{"formula": "Ir", "sg": "P63/mmc", "case": "(0001) slab, 15.5-Å-thick slab", "xc": "r²SCAN", "density of states N(E) averaged over approximately E_F ± 0.2 eV [states/eV per atom]": 1.219}
{"formula": "NbW3Mo2", "sg": "Imma", "xc": "r²SCAN", "cell parameter a [Å]": 4.491, "unit cell dimension b [Å]": 9.555, "cell parameter along the c axis [Å]": 9.010, "mass density [g/cm³]": 14.37, "⟨d_NN⟩ [Å]": 2.730, "shortest interatomic distance [Å]": 2.700}
{"formula": "ZrNbSe2Te2", "sg": "P2/m", "case": "neutral vacant Te site (Vac_Te), supercell size: 24 atoms, reference: pure elements", "xc": "LDA", "remark": "doubtful: it includes the strain energy of another functional's geometry", "defect formation enthalpy ΔH_f [eV]": 2.16}
{"formula": "Zr4GaSi", "sg": "I422", "case": "In substituting for Ga, 1 in 4", "xc": "HSE06", "substitution energy E_sub [eV]": 1.19}
{"formula": "Ba5SrTiO8", "sg": "Immm", "xc": "rigid-ion Morse (force field)", "VRH shear modulus G [GPa]": 35.15, "VRH Young's modulus [GPa]": 88.58, "highest zone-center phonon frequency of the computed cell [cm-1]": 578.2, "Poisson's ratio (Voigt–Reuss–Hill average)": 0.260, "aggregate compressional wave velocity V_P [km s⁻¹]": 4.534, "transverse sound velocity v_t of the polycrystalline aggregate [km s⁻¹]": 2.583}
{"formula": "CrRh2", "sg": "Cmcm", "xc": "r²SCAN+rVV10", "formation energy [eV atom⁻¹]": -0.01}
{"formula": "PbFCl-type EuOCl", "sg": "P4/nmm", "case": "neutral Eu self-interstitial (Eu_i), 24-atom supercell", "xc": "HSE12", "net spin magnetization integrated over the cell [Bohr magnetons]": 57, "largest atomic spin magnetic moment [Bohr magnetons]": 6.736}
{"formula": "IrSn", "sg": "P-3m1", "case": "Ge substituting for Ir, 1 in 18", "xc": "optB88-vdW", "remark": "doubtful: it includes the strain energy of another functional's geometry", "substitution energy E_sub [eV]": 0.54}
{"formula": "TaPd3", "sg": "P21/m", "xc": "TM", "density of states N(E) averaged over approximately E_F ± 0.4 eV [states/eV per atom]": 0.443}
{"formula": "YLuBiSbO8", "sg": "C2", "xc": "HSE06", "Debye temperature Θ_D from the average sound velocity [K]": 415.7}
{"formula": "Ac3O4I", "sg": "P4/mmm", "case": "Se substituting for I, 1 in 4", "xc": "r²SCAN", "cell parameter a [Å]": 4.250, "cell parameter along the c axis [Å]": 10.08, "mean dopant–neighbour distance over the 20 closest atoms [Å]": 4.023, "ΔV/V (per-atom volumes) [%]": -2.025}
{"formula": "Y2Sc3GaN6", "sg": "C2/m", "case": "neutral O interstitial defect (O_i), supercell size: 36 atoms, reference: pure elements", "xc": "MS0", "remark": "doubtful: it includes the strain energy of another functional's geometry", "defect formation enthalpy ΔH_f [eV]": -0.75}